DFT results

CaAuN (P42/mmc) was studied in r²SCAN, where its density equals 7.895 g/cm3, its average nearest-neighbor distance equals 2.190 Å, its unit cell dimension a equals 3.973 Å, its c equals 6.691 Å and its avg. NN distance at the Au site (2 neighbors) equals 1.986 Å.
Within HSE, Pb6HgSTe6 (R3m) is found to have a density of 8.217 g/cm3, an average nearest-neighbor distance of 3.158 Å, a unit cell dimension a of 4.513 Å, a c of 77.03 Å and an avg. NN distance at the Hg site (6 neighbors) of 3.086 Å.
Within r²SCAN, Ir2Cu2Ni (C2/m) is found to have a density of 14.93 g/cm3, an average nearest-neighbor distance of 2.544 Å, a unit cell dimension a of 4.595 Å, a b-axis length of 2.653 Å, a c of 10.52 Å and a β (conventional cell) of 98.36 °.
AgCuC2 (C2/m) was studied in GGA-PBEsol, where its density equals 7.155 g/cm3, its average nearest-neighbor distance equals 2.022 Å, its unit cell dimension a equals 6.604 Å, its b-axis length equals 2.749 Å, its c equals 5.581 Å and its β (conventional cell) equals 116.5 °.
Within r²SCAN, Pt5InAs (P4/mmm) is found to have a density of 16.84 g/cm3, an average nearest-neighbor distance of 2.614 Å, a unit cell dimension a of 4.022 Å, a c of 7.101 Å and an avg. NN distance at the As site (8 neighbors) of 2.523 Å. Experimentally, it has a = 3.997, c = 7.055 Å (tetragonal).
Within r²SCAN, Al5P4Sb (I-4) is found to have a density of 2.865 g/cm3, an average nearest-neighbor distance of 2.402 Å, a unit cell dimension a of 8.865 Å, a c of 5.614 Å and an avg. NN distance at the Al site (4 neighbors) of 2.433 Å.
Within r²SCAN, Cu2ZnGeTe2Se2 (P1) is found to have a density of 5.773 g/cm3, an average nearest-neighbor distance of 2.455 Å, a unit cell dimension a of 5.810 Å, a b-axis length of 5.814 Å, a c of 7.058 Å and a mean nearest-neighbour (NN) distance of tellurium for a coordination number of 4 of 2.595 Å.
Ga7P5As2 (R3m) was studied in r²SCAN, where its density equals 4.490 g/cm3, its average nearest-neighbor distance equals 2.374 Å, its unit cell dimension a equals 3.898 Å and its avg. NN distance at the Ga site (4 neighbors) equals 2.387 Å.
Na2Cu2ZrSe4 (C2/m) was studied in r²SCAN, where its density equals 5.111 g/cm3, its average nearest-neighbor distance equals 2.579 Å, its unit cell dimension a equals 14.23 Å, its b-axis length equals 3.875 Å, its c equals 7.385 Å and its β (conventional cell) equals 112.2 °.
Within r²SCAN, Nb6CN5 (P-3m1) is found to have a density of 8.161 g/cm3, an average nearest-neighbor distance of 2.194 Å, a unit cell dimension a of 3.127 Å, a c of 15.36 Å and an avg. NN distance at the Nb site (6 neighbors) of 2.214 Å.
Within HSE, Ba2TlTaO6 (Fm-3m) (uniaxial [001] strain of +0.8%) is found to have a density of 8.422 g/cm3, an average nearest-neighbor distance of 2.201 Å, a shortest O–X distance (X in the first shell) of 1.978 Å, a d_max from O to its first coordination shell of 2.252 Å and an average strain perpendicular to the loading direction of -0.241 %.
Within r²SCAN, LaCuNiGe2 (I-4m2) is found to have a density of 7.640 g/cm3, an average nearest-neighbor distance of 2.583 Å, a unit cell dimension a of 4.206 Å, a c of 9.984 Å and an avg. NN distance at the Ni site (4 neighbors) of 2.416 Å.
Within rVV10, GeSbSe3 (R-3) is found to have a density of 5.177 g/cm3, an average nearest-neighbor distance of 2.541 Å, a unit cell dimension a of 6.929 Å, a c of 19.96 Å and an avg. NN distance at the Ge site (4 neighbors) of 2.432 Å.
CaCuPtSi2 (I-4m2) was studied in r²SCAN, where its density equals 7.043 g/cm3, its average nearest-neighbor distance equals 2.553 Å, its unit cell dimension a equals 4.113 Å, its c equals 9.891 Å and its avg. NN distance at the Cu site (4 neighbors) equals 2.421 Å.
Within r²SCAN, Sr2PbS4 (P21/m) is found to have a density of 4.320 g/cm3, an average nearest-neighbor distance of 2.622 Å, a unit cell dimension a of 7.111 Å, a b-axis length of 7.013 Å, a c of 8.250 Å and a β (conventional cell) of 107.4 °.
TaPd2 (Cmcm) was studied in GGA-PBEsol, where its density equals 14.06 g/cm3, its average nearest-neighbor distance equals 2.693 Å, its unit cell dimension a equals 8.359 Å, its b-axis length equals 4.730 Å, its c equals 4.706 Å and its avg. NN distance at the Pd site (12 neighbors) equals 2.826 Å.
Rh4Sn3Pb5 (P-43m) (uniaxial [110] strain of -1.2%) was studied in r²SCAN, where its density equals 10.79 g/cm3, its average nearest-neighbor distance equals 2.794 Å, its shortest Pb–X distance (X in the first shell) equals 2.750 Å, its d_max from Pb to its first coordination shell equals 3.293 Å and its average strain perpendicular to the loading direction equals 0.519 %.
LaCu (Cmcm) was studied in r²SCAN, where its density equals 6.780 g/cm3, its average nearest-neighbor distance equals 2.788 Å, its unit cell dimension a equals 4.125 Å, its b-axis length equals 10.49 Å, its c equals 4.584 Å and its avg. NN distance at the La site (6 neighbors) equals 3.115 Å.
CdMgSn (P4/nmm) was studied in r²SCAN+rVV10, where its density equals 5.964 g/cm3, its average nearest-neighbor distance equals 2.920 Å, its unit cell dimension a equals 4.466 Å, its c equals 7.131 Å and its avg. NN distance at the Mg site (12 neighbors) equals 3.110 Å.
Hf2P2Se (P-3m1) was studied in r²SCAN, where its density equals 7.843 g/cm3, its average nearest-neighbor distance equals 2.626 Å, its unit cell dimension a equals 4.078 Å, its c equals 7.318 Å and its avg. NN distance at the P site (4 neighbors) equals 2.563 Å.
Nb2CSi (Imm2) was studied in r²SCAN, where its density equals 7.109 g/cm3, its average nearest-neighbor distance equals 2.209 Å, its unit cell dimension a equals 3.049 Å, its b-axis length equals 7.272 Å, its c equals 4.760 Å and its avg. NN distance at the Nb site (2 neighbors) equals 2.414 Å.
PdNi3Si2 (P4mm) was studied in r²SCAN, where its density equals 7.841 g/cm3, its average nearest-neighbor distance equals 2.281 Å, its unit cell dimension a equals 3.474 Å, its c equals 5.944 Å and its avg. NN distance at the Pd site (13 neighbors) equals 2.730 Å.
Ta6V2CrCo3 (Immm) was studied in r²SCAN (remark: doubtful), where its density equals 13.25 g/cm3, its average nearest-neighbor distance equals 2.668 Å, its unit cell dimension a equals 4.374 Å, its b-axis length equals 6.177 Å, its c equals 13.14 Å and its mean nearest-neighbour (NN) distance of chromium for a coordination number of 8 equals 2.663 Å.
Within r²SCAN, Ti4ZnCoN2 (Amm2) is found to have a density of 5.969 g/cm3, an average nearest-neighbor distance of 2.161 Å, a unit cell dimension a of 4.164 Å, a b-axis length of 2.943 Å, a c of 15.61 Å and a mean nearest-neighbour (NN) distance of zinc for a coordination number of 2 of 2.450 Å.